Simulation summary

[HSE] lanthanum molybdenum oxide (La6MoO12) (R-3, no. 148), sulfur-on-oxygen substitution (SO) (next to 1 Mo), S doping level: 4.17%: calculated maximum gap around the Fermi energy = 3.333 eV, calculated gap between the highest occupied and lowest unoccupied levels = 3.333 eV
[GGA-PBEsol] zinc tin oxide (Zn3Sn2O7) (Cmc21, no. 36), neutral tin vacancy (VSn), cell size N_atoms = 48 (remark: doubtful: the moment doesn't fit the electron count, so bands are partly filled on this k-mesh): total magnetization of the cell = 3.779 Bohr magnetons, highest spin moment of any atom = 0.440 Bohr magnetons
[HSE12] Au8Sn (I4/mmm), (001) surface, 4.1 Å film: calculated bandgap energy = 0.00 eV
[rev-vdW-DF2] TlCdSbBr6(11-20) surface (P312, no. 149), t_film = 3.6 Å: CBM depth below vacuum = 4.36 eV
[HSE] lanthanum rhodium germanide (La5Rh2Ge) (Fmmm, no. 69), neutral antisite lanthanum on the rhodium sublattice (LaRh), cell size N_atoms = 32: electronic DOS in a window of about ±0.4 eV centered on the Fermi energy = 0.778 states/eV per atom
[HSE] zirconium palladium oxide (ZrPd2O6) (P-31m, no. 162), iridium-on-palladium substitution (IrPd), on 1 of 6 sublattice sites (remark: doubtful): calculated maximum gap around the Fermi energy = 1.121 eV
[HSE] manganese nickel selenide (MnNi3Se6) (R-3, no. 148) (remark: doubtful): net magnetization = 0.12 Bohr magnetons per atom
[r2SCAN+rVV10] As2Se3 (C2/m), Ga substituting for As (3-fold site), 1 in 12: substitution energy E_sub = -0.70 eV
[SevenNet-l3i5 (machine-learned potential)] zinc cadmium tin oxide (Zn4Cd2SnO8) (I4/mmm, no. 139) (remark: doubtful: the cell and its end members may not have kept one structure): enthalpy of mixing ΔH_mix from the Fm-3m end members Cd6SnO8 and Zn6SnO8 = 66.06 meV/atom
[SCAN] Sn2Pt2S7Te (Cm), neutral Sn-on-Pt antisite, 24-atom cell, from the pure elements (remark: doubtful: it includes the strain energy of another functional's geometry): formation energy E_f = 0.44 eV
[GGA-PBEsol] tantalum niobium carbide (Ta4NbC4) (I4/m, no. 87), (001)-oriented surface, t_film = 6.7 Å (remark: doubtful): electronic DOS in a window of about ±0.2 eV centered on the Fermi energy = 0.378 states/eV per atom
[HSE] TiTaSb (I4/mmm), (100) surface, 4.0 Å film (remark: doubtful: it includes the strain energy of another functional's geometry): surface energy per unit area = 1.81 J m⁻²
[GGA-PBEsol] uranium iron phosphide (UFe2P2) (P4/nmm, no. 129), manganese-on-iron substitution (MnFe) (4-fold site), Mn doping level: 25%: total magnetization of the cell = 0.000 Bohr magnetons, highest spin moment of any atom = 0.000 Bohr magnetons
[vdW-DF3-opt1] Ti2GaC MAX phase: electronic DOS in a window of about ±0.4 eV centered on the Fermi energy = 0.393 states/eV per atom
[GGA-PBEsol] ruthenium silicide (Ru2Si) (C2/m, no. 12), (100)-oriented surface, t_film = 19.4 Å: surface energy per unit area = 3.04 J m⁻²
[r2SCAN+SOC] CaNi4Si6 (I-42m), Sb substituting for Si (8-fold site), 1 in 18: electronic DOS in a window of about ±0.4 eV centered on the Fermi energy = 0.339 states/eV per atom
[HISS] Li2HfCl6 (lithium hafnium chloride) (R-3, no. 148), two-dimensional crystal, 2-layer stack: calculated direct band gap = 6.449 eV
[MS0] Pb2STe (R3m, no. 160) (remark: doubtful: it includes the strain energy of another functional's geometry): enthalpy of formation = -0.35 eV atom⁻¹
[HSE] strontium scandium gallium oxide (Sr2ScGaO5) (Cm, no. 8), aluminum-on-gallium substitution (AlGa), on 1 of 4 sublattice sites: calculated maximum gap around the Fermi energy = 4.587 eV, calculated gap between the highest occupied and lowest unoccupied levels = 4.587 eV
[GGA-PBEsol] VGa2Al8 (P-1) (remark: without LO-TO splitting): top zone-centre optical mode = 334 cm^-1
[r²SCAN] Co8Sn intermetallic (I4/mmm, no. 139), (101)-oriented surface, t_film = 9.7 Å: surface energy per unit area = 2.08 J m⁻²
[r²SCAN] indium palladium bismuth antimonide (InPd4BiSb2) (Imm2, no. 44): electronic DOS in a window of about ±0.4 eV centered on the Fermi energy = 0.436 states/eV per atom, G_Hill = 27.22 GPa, isotropic Young's modulus in the Voigt–Reuss–Hill (VRH) scheme = 75.42 GPa, enthalpy of mixing ΔH_mix from the Imm2 end members InPd4Sb3 and InPd4Bi3 = 6.392 meV/atom, ν_VRH = 0.385, vL (polycrystal) = 3.844 km/s
[GGA-PBEsol] Ti2Ag intermetallic (I4/mmm, no. 139), sodium-on-titanium substitution (NaTi), on 1 of 18 sublattice sites: substitution energy E_sub = 2.30 eV
[GGA-PBEsol] Co3Al intermetallic (P-6m2, no. 187), (11-20)-oriented surface, t_film = 5.1 Å: electronic DOS in a window of about ±0.2 eV centered on the Fermi energy = 1.074 states/eV per atom, spin polarization P close to the Fermi level = -62.21 %, highest spin moment of any atom = 1.847 Bohr magnetons